Computed values

At the PBEsol level, RbSr<sub>2</sub>AsI<sub>2</sub> (P-6m2, hexagonal) (remark: doubtful) shows an ε<sub>∞</sub> (isotropic average) of 5.319 and an orientationally averaged refractive index in the long-wavelength limit of 2.306.

At the PBEsol level, BaS<sub>2</sub> (I4/mmm, tetragonal) (remark: doubtful) shows an ε<sub>∞</sub> (isotropic average) of 5.096 and an orientationally averaged refractive index in the long-wavelength limit of 2.257.